Formula & Symmetry & Theory & Remark & Directionally averaged hole effective mass (harmonic mean) [m_e] \\
\hline
TaVMoWO11 & R3m & r2SCAN+rVV10 & doubtful & 2.561 \\
In2Ga3ScN6 & Pm & mBJ & doubtful & 0.622 \\